- ordered In0.5Ga0.5S0.5Te0.5 (R3m), nanosheet, number of layers: 1: HSE06+D3 computed band-gap energy 2.4 eV
- LiSr2RuO6 (Fm-3m): r²SCAN length of lattice vector a 7.793 Å
- zinc molybdenum oxide Zn3Mo2O9 (P21/m), Ge-on-Mo substitution (site 2 of 2), 1 in every 4 substituted: GGA-PBEsol (remark: doubtful: the moment doesn't fit the electron count, so bands are partly filled on this k-mesh) total spin magnetic moment of the cell 1.848 μB, largest single-site spin moment (m_max) 0.233 μB
- Zr2TiGeO8 (C222), vanadium-on-Ti substitution, 1 in every 4 substituted: HSE06 (remark: doubtful) computed largest energy gap near the Fermi level 3.434 eV
- intermetallic Ni2Cu2AlIn2 (Amm2): r²SCAN computed band-gap energy 0.0 eV
- hafnium nickel silicide Hf4NiSi (P4/mcc): r²SCAN D(E) averaged from about 0.4 eV below to about 0.4 eV above E_F 0.890 states/eV per atom
- cesium manganese selenide Cs2Mn3Se4 (Ibam): r2SCAN+rVV10 (remark: not the ground state) largest single-site spin moment (m_max) 4.506 μB
- intermetallic Ru3CoAgAl5 (Cm), Ni-on-Ru substitution (next to 1 Ag, 7 Al, 2 Co and 4 Ru), 1 in every 9 substituted: GGA-PBEsol D(E) averaged from about 0.4 eV below to about 0.4 eV above E_F 0.561 states/eV per atom, spin polarization P close to the Fermi level -26.87 %, total spin magnetic moment of the cell 6.471 μB, largest single-site spin moment (m_max) 1.724 μB
- Hf3S2SeTe3 (Cm), Sc-on-Hf substitution (next to 2 S, 1 Se and 3 Te), 1 in every 9 substituted: r2SCAN+D3(BJ) ΔE_sub -0.5 eV
- intermetallic TaRuPtPd (Pmmm), neutral vacant Ta site, 32-atom host supercell, chemical potentials taken from the elemental phases: GGA-PBEsol formation energy 4.0 eV
- melilite Sr2CoGe2O7, Ga-on-Co substitution, 1 in every 4 substituted: HSE06 (remark: doubtful: the moment doesn't fit the electron count, so bands are partly filled on this k-mesh) computed largest energy gap near the Fermi level 2.922 eV, computed E_gap (HOMO-LUMO) 0.000 eV, total spin magnetic moment of the cell 8.25 μB, largest single-site spin moment (m_max) 2.676 μB
- Ba2CdB2O6, (100) film, about 8 Å thick, with Pb for the outermost Ba: HSE06 E_vac − E_VBM 6.3 eV
- calcium rhodium indium germanide Ca3RhIn3Ge2 (P-62m), (10-10) surface plane, 19.0 Å thick layer: r2SCAN+D3(BJ) surface energy γ 1.2 J m-2
- Ta2CN (Cmc21): GGA-PBEsol D(E) averaged from about 0.4 eV below to about 0.4 eV above E_F 0.502 states/eV per atom
- Ti2WSi2 (P4/mbm): LDA (remark: doubtful: it includes the strain energy of another functional's geometry) formation energy from the elements -0.7 eV per atom
- intermetallic SrMg5Zn2 (Immm), neutral vacant Mg site (9-fold site), 24-atom host supercell, chemical potentials taken from the elemental phases: GGA-PBEsol formation energy 1.2 eV
- chalcopyrite CGSe (I-42d), Hf-on-Cu substitution, 1 in every 8 substituted: r2SCAN+rVV10 ΔE_sub 1.9 eV
- intermetallic Rh3Cu5 (R-3m), neutral vacant Cu site (site 3 of 3), simulation box of 32 atoms: vdW-DF-C09 D(E) averaged from about 0.4 eV below to about 0.4 eV above E_F 0.956 states/eV per atom
- intermetallic Ag3Cu5 (P4mm), Ni-on-Ag substitution (site 2 of 3), 1 in every 12 substituted: r²SCAN length of lattice vector a 2.786 Å, c-axis lattice parameter 13.85 Å, average of the 12 shortest interatomic distances from the doping site 2.628 Å, relative change in volume per atom -1.598 %
- ordered Sr0.25Ca0.75ZrO3 (P-42m): MACE-MPA-0+D3(BJ) (machine-learned potential) (remark: doubtful: the cell and its end members may not have kept one structure) energy relative to the composition-weighted average of SrZrO3 and CaZrO3 in their I4/mcm forms 1.109 meV atom⁻¹
- ZrCo5 (F-43m): GAM D(E) averaged from about 0.4 eV below to about 0.4 eV above E_F 1.429 states/eV per atom, spin polarization P close to the Fermi level -70.43 %, largest single-site spin moment (m_max) 1.868 μB
- Sn3GeO6 (R3): HSE06 computed band-gap energy 3.4 eV
- intermetallic BaPtAl2 (Cmcm), (001) surface plane, 14.6 Å thick layer: HSE12s (remark: doubtful: it includes the strain energy of another functional's geometry) surface energy γ 1.0 J m-2
- B3Si (Imma), Br substituting for B (site 4 of 4), 1 in 48: r²SCAN (remark: doubtful: the cell isn't fully relaxed) ΔE_sub 7.2 eV